[MACE-MPA-0 (machine-learned potential)] Sn3Te4 (R-3m), neutral antisite Te on the Sn sublattice (TeSn) (site 2 of 2), tin-rich, 28 atoms/cell (remark: doubtful: it includes the strain energy of another functional's geometry): formation enthalpy = 1.1 eV
[HSE06] Sr3Ni4Sb4 (I-42m), Ca on the Sr site (CaSr), 1 out of 9: DOS within ~0.4 eV of EF = 0.392 states/eV per atom